| Formula | Space group | System | Theory | Remark | Result |
|---|---|---|---|---|---|
| monoclinic HfTaSe2Te2 | Pm | - | PET-OMAD-S (machine-learned potential) | doubtful: it includes the strain energy of another functional's geometry | E_form -0.80 eV/atom |
| trigonal Ga4Al2N5P | P3m1 | substitutional Sn impurity at the Al site (Sn_Al) (next to 4 N), 1 of 8 replaced | PBE | - | electronic DOS in a window of about ±0.4 eV centered on the Fermi energy 0.072 states/eV per atom |
| monoclinic BiVP2Br2 | Pm | neutral missing Br atom (Va_Br) (2-fold site), 24-atom simulation cell | PBE+D3(BJ) | - | average outward movement of the atoms coordinating the defect site 0.272 angstrom; maximum host-atom displacement Δr_max 0.436 angstrom |
| orthorhombic Cd2SnO4 | Pbam | substitutional Cu impurity at the Cd site (Cu_Cd), 1 of 8 replaced | PBE | - | length of lattice vector a 5.644 angstrom; cell length b 10.12 angstrom; lattice parameter c 3.208 angstrom; ⟨d_NN⟩ (dopant site, 6-fold coordination) 2.266 angstrom; per-atom volume change ΔV/V_0 -1.007 % |
| 4H-CdI2 | - | 2D sheet, 2-layer stack | PBEsol+D3(BJ) | - | electron band mass 0.45 m_0 |
| LiAg2Ga | Fm-3m | - | SevenNet-0 (machine-learned potential) | - | volume 16.3 Å^3/atom |
| AlN | - | neutral N-on-Al antisite defect (N_Al) in a sheet, 32-atom simulation cell | HSE06+D3(BJ) | doubtful: the k-mesh, or the interpolation on it, may be too coarse | ionization potential (IP) 2.95 eV |
| willemite-II Si3N4 | - | substitutional In impurity at the Si site (In_Si), 1 of 12 replaced | PBE | - | total magnetization of the cell 0.999 μB; maximum site-projected spin moment 0.081 μB |